{"formula": "bismuth solute at the Σ9 (221)[11̄0] coincidence-site-lattice symmetric tilt boundary in bcc molybdenum", "case": "0.89 nm² per solute atom", "xc": "RPBE", "remark": "only its sign in r2SCAN was checked against measurements", "ΔW_sep per solute atom (Rice-Wang), solute at the most stable site of either fracture surface, negative for embrittlement [eV]": -2.76}
{"formula": "P at the Σ19(331)[11̄0] STGB in fcc Cu", "case": "1.11 nm² per solute atom", "xc": "RPBE", "remark": "only its sign in r2SCAN was checked against measurements", "ΔW_sep per solute atom (Rice-Wang), solute at the most stable site of either fracture surface, negative for embrittlement [eV]": -0.72}